Simulation summary

Crystal & Case & Functional & Remark & Outward kinetic energy of escaped hydrogen (estimated, 4.327 eV recoil) [eV] & Outward kinetic energy of escaped hydrogen (estimated, 5.645 eV recoil) [eV] \\
\hline
H-terminated Si(110) with an additional 3.2 H per nm² & recoil ejection of H from the surface, outermost H atom with 1 H-Si bond to the surface, recoil along the outward surface normal, 1.25 nm² cell, 0 K & r2SCAN molecular dynamics & not checked against measurements & 0.14 & 1.58 \\